Computed values

MnMgTeO₆ in P312 / r²SCAN (remark: not the ground state) / elastic Debye temperature 588.0 K
BaAgNaSe2 in Cmme / HSE / elastic Debye temperature 183.4 K
AuNb in Pnma / r²SCAN / elastic Debye temperature 254.0 K
Cu₄Ag₃Ru in P2/m / GGA-PBEsol / elastic Debye temperature 326.8 K
Pb₇La₃ in Cmmm / r²SCAN / elastic Debye temperature 170.5 K
GaInPSb in P222₁ / PET-MAD-S 1.6 (machine-learned potential) / elastic Debye temperature 262.2 K
Co₄Hf₃Ge₄ in Immm / r²SCAN / elastic Debye temperature 411.1 K
AlIn₅P₆ in Pm / PET-MAD-S 1.6 (machine-learned potential) / elastic Debye temperature 309.2 K
CdZn5S4Te2 in R3 / r²SCAN / elastic Debye temperature 280.2 K
Al₂TeO₆ in P-31m / GGA-PBEsol / elastic Debye temperature 852.0 K
HgCs in P-1 / r²SCAN / elastic Debye temperature 63.75 K
GaBAs₂ in P-4m2 / optB88-vdW / elastic Debye temperature 430.8 K
Ga₂MgSe₂S₂ in C2 / GGA-PBEsol / elastic Debye temperature 261.9 K
RhAuS₂ in P6₃/mmc / N12 / elastic Debye temperature 262.9 K
AlLiMg₂Se₄ in I-42m / GGA-PBEsol / elastic Debye temperature 248.6 K
LuMg₂SbO₆ in R3 / BEEF-vdW / elastic Debye temperature 529.1 K
Sr₂AsBr in R-3m, at the lattice parameters of Sr₂AsCl / HISS / elastic Debye temperature 239.1 K
Ni₂RhTa in P4/mmm / GGA-PBEsol / elastic Debye temperature 445.9 K
Al₄GaCe₂Si in Amm2 / r²SCAN / elastic Debye temperature 387.1 K
PbV₃ in Cmcm / r²SCAN / elastic Debye temperature 328.6 K
Ti₄B₂SnPb in P2/m / HSE / elastic Debye temperature 431.2 K
CdZn6Se7 in R3m / GGA-PBEsol / elastic Debye temperature 255.8 K
Cu2Ni in Cmcm / r²SCAN / elastic Debye temperature 411.9 K
Al₂AuPd in P4/mmm / PET-MAD-S 1.6 (machine-learned potential) / elastic Debye temperature 246.1 K
TlLi₂AsI₆ in R-3 / GGA-PBEsol / elastic Debye temperature 128.6 K
Pb4Cd2Se5Te in P-3m1 / HSE / elastic Debye temperature 195.8 K
FeAuClBr₃ in P1 / MACE-MPA-0 (machine-learned potential) (remark: doubtful: it relaxed to a cell whose proportions differ from the given one's by over 8%) / elastic Debye temperature 66.33 K
Pb₂Sr₃Ba₃SiGe₃ in C2 / r²SCAN / elastic Debye temperature 204.0 K
InRb₂H₅ in P4/mmm / DFT-LDA / elastic Debye temperature 248.1 K
YCaPTe in R3m / r²SCAN / elastic Debye temperature 334.3 K
Ga₄Nb₃ in Immm / r²SCAN / elastic Debye temperature 392.6 K
kesterite ZnCu₂SiS₄ / GGA-PBEsol / elastic Debye temperature 389.9 K